Calculated properties

| compound | space group | functional | remark | result |
|---|---|---|---|---|
| Ga₂MgO₄ | #8 | r2SCAN | - | n-type DOS effective mass 0.29 m0; conduction-band effective DOS at 300 K 4e+18 cm⁻³; CB1–CB2 separation 1.12 eV; hole mass 5.8 m0; density of states effective mass of holes 12 m0; effective density of states for holes at T = 300 K 1e+21 cm⁻³ |
| In₆PoO₁₂ | #148 | r2SCAN shifted to the HSE06 gap | - | calculated absorption threshold measured from the band-gap energy 0.49 eV; photon energy hν at the 10 per micron onset of direct absorption 3.13 eV; absorption coefficient at 589 nm from direct transitions 0.27 per μm; limiting efficiency of a 0.5-micrometre-thick solar cell based on the direct absorption spectrum 13.6 % |
| Ni₂Te₃O₈ | #15 | r2SCAN+U | - | Ni 3d orbital occupancy per atom 8.2; mean energy of the filled nickel 3d states measured from the valence band edge -2.56 eV; Te 5s orbital occupancy per atom 1.4; mean energy of the filled tellurium 5s states measured from the valence band edge -8.51 eV; Te 5p orbital occupancy per atom 1.9; mean energy of the filled tellurium 5p states measured from the valence band edge -4.42 eV |
| CrPd₃S₄ | #215 | r2SCAN | metallic, and in good metals electrons carry most of the heat | K/μ 5.53; longitudinal acoustic velocity 3.75 km/s; transverse sound velocity 1.43 km/s; Debye velocity 1.62 km/s; Debye characteristic temperature 173 K; amorphous limit of the lattice thermal conductivity 0.47 W/m-K |
| InNaRbI₆ | #1 | r2SCAN+rVV10 | - | V_zz at the Rb nucleus 2.63 ×10²¹ V/m²; Rb quadrupolar asymmetry parameter η_Q 0.29; modulus of the rubidium nuclear quadrupole coupling e²Qq/h 8.49 MHz; frequency of the uppermost Rb NQR line 4.30 MHz; V_zz at the Na nucleus -0.64 ×10²¹ V/m²; Na quadrupolar asymmetry parameter η_Q 0.40 |
| MoZr₆Sb₂ | #189 | r2SCAN | - | mean net atomic charge of Zr from Bader analysis 0.98 e; mean net atomic charge of Mo from Bader analysis -2.22 e; mean net atomic charge of Sb from Bader analysis -1.83 e |
| Pt₄PdCa₂Ge₃ | #115 | r2SCAN | - | shortest Pt–Ge bond length 2.38 angstrom; shortest Pd–Pt bond length 2.65 angstrom; shortest Ca–Pt bond length 3.06 angstrom |
| C₁₂H₁₄CdCl₂N₂ | #14 | r2SCAN+rVV10 shifted to the HSE06 gap | - | photon energy hν at the 1 per micron onset of direct absorption 5.05 eV; calculated absorption threshold measured from the band-gap energy 0.32 eV; photon energy hν at the 10 per micron onset of direct absorption 5.24 eV; absorption coefficient at 589 nm from direct transitions 0.00 per μm; limiting efficiency of a 0.5-micrometre-thick solar cell based on the direct absorption spectrum 0.0 % |
| Sn₄Ni₂LaSr | #38 | r2SCAN | - | color coordinate L* 72; a* 3; CIE 1976 b* coordinate 1; CIELAB chroma C* 3 |
| GaNa₃Se₃ | #14 | r2SCAN+rVV10 | - | n-type DOS effective mass 0.25 m0; conduction-band effective DOS at 300 K 3.2e+18 cm⁻³; CB1–CB2 separation 0.61 eV; hole mass 2.5 m0; density of states effective mass of holes 3.7 m0; effective density of states for holes at T = 300 K 1.8e+20 cm⁻³ |
| FrSF5 | Pnma | r2SCAN | - | shortest S–F bond length 1.61 angstrom; shortest Fr–F bond length 3.15 angstrom |
| Pt₃RuLa₂Si₄ | #115 | r2SCAN | - | color coordinate L* 74; a* 1; CIE 1976 b* coordinate 1; CIELAB chroma C* 2 |